At the hybrid DFT (HSE06) level, Ni on Al's site in rhombohedral LaAlO3 (R-3c) (in its lowest form at each charge) (remark: rough, as the host's stress is far from linear; not checked against measurements) shows a pressure coefficient of the transition level's height above the valence band (+1/0) of 19 meV/GPa and a pressure coefficient of the transition level's depth below the conduction band (+1/0) of -28 meV/GPa.